We ran DFT (PBEsol) on matlockite PbFCl (-4.5% uniaxial strain along [001]) and found that its lowest optical phonon frequency at Γ (imaginary shown as negative) is 47.74 cm^-1, its ⟨ε_∞⟩ is 4.827, its directionally averaged long-wavelength refractive index is 2.197 and its refractive index difference n_e − n_o is -0.089. In the lab, unstrained PbFCl (matlockite, P4/nmm) shows a refractive index of 2.1 (at 589 nm). We ran DFT (PBE) on MgZnO2 (P4/mmm) (-2.4% uniaxial strain along [110], other dimensions held) and found that its lowest optical phonon frequency at Γ (imaginary shown as negative) is 175.6 cm^-1 and its ⟨ε_∞⟩ is 4.231. We ran PET-OMat-S (machine-learned potential) on Li2MgMnPd4 (R-3m, rhombohedral) and found that its lowest optical phonon frequency at Γ (imaginary shown as negative) is 77.30 cm^-1. We ran GFN1-xTB (tight binding) on a sheet of B2PN (-3% biaxial strain in its plane) and found that its lowest optical phonon frequency at Γ (imaginary shown as negative) is -236.8 cm^-1. When magnesium orthogermanate (P-3m1, trigonal) is calculated with r2SCAN meta-GGA, the lowest optical phonon frequency at Γ (imaginary shown as negative) is 128.1 cm^-1. When LuCuNBr (P3m1, trigonal) is calculated with DFT (PBEsol), the lowest optical phonon frequency at Γ (imaginary shown as negative) is -44.32 cm^-1 and the ⟨ε_∞⟩ is 7.107. We ran DFT (PBE) on CsCl-type osmium monosilicide (+4.5% shear strain between [110] and [001]) and found that its lowest optical phonon frequency at Γ (imaginary shown as negative) is 178.6 cm^-1. We ran PET-OMAD-S (machine-learned potential) on NbTiGe2 (Cmmm) and found that its lowest optical phonon frequency at Γ (imaginary shown as negative) is -32.57 cm^-1. We ran r2SCAN meta-GGA on AgThCuS3 (Cmcm, orthorhombic) (on the lattice of KThCuS3) and found that its lowest optical phonon frequency at Γ (imaginary shown as negative) is 31.91 cm^-1. When PtAgCuNi (Pmmm, orthorhombic) is calculated with EAM (force field), the lowest optical phonon frequency at Γ (imaginary shown as negative) is -56.64 cm^-1. When CdZnSi2O6 (R3) is calculated with MACE-MPA-0 (machine-learned potential), the lowest optical phonon frequency at Γ (imaginary shown as negative) is 82.91 cm^-1. We ran DFT (PBEsol) on InMnBr3 (R3m, rhombohedral) (remark: not the ground state) and found that its lowest optical phonon frequency at Γ (imaginary shown as negative) is 20.49 cm^-1.